At the r2SCAN+U level, Cs3FeO4 [Imm2] shows an energy above the convex hull of 37 meV per atom and a density of 4.61 g/cm3.
At the r2SCAN shifted to the HSE06 gap level, the magnesium aluminum titanium sulfide Mg2Al3TiS8 [R-3m] shows a theoretical onset energy in excess of the band gap Eg of 0.26 eV, a lowest photon energy with direct absorption coefficient α_dir ≥ 10 μm⁻¹ of 2.96 eV, a linear absorption coefficient (direct transitions, 589 nm) of 0.00 per μm and an ideal solar cell efficiency for a 0.5 μm thick absorber with direct absorption only of 9.3 %.
At the r2SCAN+rVV10 level, the cesium indium chloride CsInCl2 [C2/m] shows an electric field gradient (EFG) Vzz at cesium nuclei of 3.09 ×10²¹ V/m², an EFG asymmetry (Cs) of 0.05, a Cs quadrupolar coupling magnitude of 0.257 MHz, a highest NQR transition frequency for Cs of 0.055 MHz, an electric field gradient (EFG) Vzz at indium nuclei of -12.0 ×10²¹ V/m² and an EFG asymmetry (In) of 0.41.
At the r2SCAN level, MnIr3 intermetallic [I4/mmm] shows a formation energy from the elements of -0.2 eV atom⁻¹.
According to r2SCAN, MgCuAl4 intermetallic [Cmcm] has a C44 of 40.8 GPa, a C55 of 54.2 GPa and a C66 of 29.2 GPa.
According to r2SCAN+U, Mn13Al4Sb2Si2O28 [C2/m] has a net magnetic moment μ of 0.1 μ_B/atom.
At the r2SCAN level, the tantalum germanide Ta2Ge [I4/mcm] shows an unscreened Drude plasma energy of 3.75 eV, a smallest principal value of unscreened ħω_p of 3.36 eV, a lowest plasmon energy of 21.16 eV, a solar absorptance αs (opaque) of 45 %, a visible light transmission (VLT) through a 10 nm film of 20 % and a spectral extent of optical hyperbolicity of 0.00 eV.
At the r2SCAN+rVV10 level, the barium cadmium phosphide Ba2CdP2 [Cmc2_1] shows a formation energy from the elements of -1.1 eV atom⁻¹.